DFT results

[r²SCAN+rVV10] isolated slab of 6 cation layers cleaved from bulk rutile TiO2 (P42/mnm) along the (110) plane, unterminated 2×1 slab cell, 38 Å², 1 Ce replacing Ti, dopants in the middle of the slab (remark: not checked against measurements): mean Ce ECoN = 5.8, mean distance from Ce to its bonded neighbours = 2.163 Å, mean net atomic charge of Ce from Bader analysis = 2.38 e, average change in bond vectors far from the dopants = 0.01 Å